Calculated properties

Crystal & Symmetry & Theory & Result \\
\hline
In1 Pd2 Rh1 Sn2 Y3 & #38 & r2SCAN meta-GGA & EFG tensor eigenvalue Vzz for In -6.27 ×10²¹ V/m²; EFG asymmetry (In) 0.46; In quadrupolar coupling magnitude 117 MHz; highest NQR transition frequency for In 19.2 MHz; EFG tensor eigenvalue Vzz for Sn -5.20 ×10²¹ V/m²; EFG asymmetry (Sn) 0.35 \\
C₁₆H₁₂N₆O₂ & #14 & r2SCAN+rVV10 & EFG tensor eigenvalue Vzz for O 16.5 ×10²¹ V/m²; EFG asymmetry (O) 0.24; O quadrupolar coupling magnitude 10.2 MHz; highest NQR transition frequency for O 3.04 MHz \\
Ti11Co4Ga9 & Cmmm & r2SCAN meta-GGA & EFG tensor eigenvalue Vzz for Co 5.80 ×10²¹ V/m²; EFG asymmetry (Co) 0.08; Co quadrupolar coupling magnitude 58.9 MHz; highest NQR transition frequency for Co 12.6 MHz \\
Sc2TiAl & P4/mmm & r2SCAN meta-GGA & EFG tensor eigenvalue Vzz for Sc 0.71 ×10²¹ V/m²; EFG asymmetry (Sc) 0.22; Sc quadrupolar coupling magnitude 3.77 MHz; highest NQR transition frequency for Sc 0.803 MHz; EFG tensor eigenvalue Vzz for Ti -2.84 ×10²¹ V/m²; EFG asymmetry (Ti) 0.00 \\